Calculated properties

1T-niobium(IV) telluride was studied in r2SCAN+D3(BJ), where its density of states within about 0.4 eV of the Fermi level equals 0.577 states/eV per atom.